A surface Ru atom (bonded to 6 Al and 4 Ru, and to Cl of the adsorbate; 0.1 Å above the adsorbate-free surface's top heavy atom; one of 2 alike) beside reacted AlCl3 (split into AlCl2 (on Ru) and Cl (on Al and Ru)) on bare (110) face of RuAl (coverage 1.00 per nm²) was studied in r2SCAN ΔSCF on r2SCAN+rVV10 geometries (remark: its lab check passed, but had no case like this; other products may be lower), where its Ru 3d5/2 binding energy shift relative to the substrate peak equals -0.04 eV, its Ru 3d5/2 initial-state shift vs. the substrate line equals 0.10 eV and its final-state contribution to the Ru 3d5/2 core-level shift relative to the substrate peak equals -0.14 eV.